Calculated properties

formula, symmetry, theory, remark, highest Γ-point phonon frequency [cm⁻¹]
tetragonal CuAl2PSe2, "I-4m2, #119", DFT-PBEsol, without LO-TO splitting, 431